Computed values

formula & space group & case & theory & remark & minimum direct CB1–CB2 splitting near the CBM (HSE06, up to 5 eV) [eV] \\
\hline
AlInSb$_{2}$ & P$\bar{4}$m2, no. 115 & - & hybrid DFT (HSE06) & - & 0.25 \\
α-MnMoO4 & C2/m & carriers: electrons & hybrid DFT (HSE06) & without spin-orbit coupling & 0.02 \\
HgAg$_{2}$GeS$_{4}$ & Pc, no. 7 & carriers: electrons & hybrid DFT (HSE06) & - & 1.34 \\